Calculated properties

formula & symmetry & functional & logarithmic volume derivative of the magnetic moment & bulk modulus −V(∂P/∂V) [GPa] \\
\hline
tetragonal Ba$_{4}$AsP$_{2}$ & I$\bar{4}$2d, No. 122 & r2SCAN+rVV10 & 0.53 & 36.3 \\
monoclinic Sr$_{2}$Ca$_{2}$IrO$_{6}$ & C2, No. 5 & DFT (r2SCAN) & 0.10 & 113 \\
Fe4Ni3Pt4 & Immm & DFT (r2SCAN) & 0.45 & 212 \\
tetragonal Ti$_{2}$CoSi$_{2}$ & P4/mbm, No. 127 & DFT (r2SCAN) & 11.0 & 177 \\
tetragonal La$_{5}$Mg$_{4}$Cu & P4/mmm, No. 123 & DFT (r2SCAN) & 3.64 & 37.0 \\
orthorhombic CuMnTiS$_{4}$ & Imma, No. 74 & DFT (r2SCAN) & 0.57 & 87.6 \\
VCoRhPt & Pmmm & DFT (r2SCAN) & 2.07 & 207 \\
trigonal TiTa$_{2}$Se$_{4}$S$_{2}$ & P3m1, No. 156 & r2SCAN+rVV10 & 0.84 & 32.0 \\
orthorhombic Cr$_{3}$Mn & Immm, No. 71 & DFT (r2SCAN) & 1.22 & 84.0 \\
orthorhombic MgIrZn & Imma, No. 74 & DFT (r2SCAN) & 7.82 & 137 \\
Ba2NiRuO6 & Fm-3m & r2SCAN+U & 0.01 & 142 \\
Ti4Co2AgIn4 & P2/m & DFT (r2SCAN) & 3.16 & 105 \\
cubic KIrO$_{3}$ & Pn$\bar{3}$, No. 201 & DFT (r2SCAN) & 3.22 & 103 \\
trigonal Pd$_{3}$Pt$_{6}$Ag & P$\bar{3}$m1, No. 164 & DFT (r2SCAN) & 10.6 & 218 \\
Sr4NiRe2O12 & R-3m & r2SCAN+U & -0.07 & 123 \\
quadruple perovskite CaCu$_{3}$Cr$_{4}$O$_{12}$ & - & r2SCAN+U & 0.56 & 224 \\
monoclinic Sr$_{3}$Fe$_{2}$Cu$_{2}$As$_{4}$ & P2/c, No. 13 & DFT (r2SCAN) & 0.33 & 64.8 \\
Mn2FeGe & F-43m & DFT (r2SCAN) & 1.13 & 104 \\
tetragonal Sc$_{2}$CoIr & P4/mmm, No. 123 & DFT (r2SCAN) & 1.48 & 140 \\
tetragonal Ba$_{4}$CaZn & P4/mmm, No. 123 & DFT (r2SCAN) & 0.11 & 12.6 \\
monoclinic Mg$_{2}$V$_{4}$O$_{9}$ & C2/c, No. 15 & r2SCAN+U & 0.31 & 201 \\
tetragonal BaSr$_{2}$CaZn & P4/mmm, No. 123 & DFT (r2SCAN) & 0.05 & 15.9 \\
orthorhombic ScCoP & Pnma, No. 62 & DFT (r2SCAN) & 2.77 & 154 \\
tetragonal La$_{2}$CrNi$_{3}$As$_{4}$ & P$\bar{4}$m2, No. 115 & DFT (r2SCAN) & 0.65 & 110 \\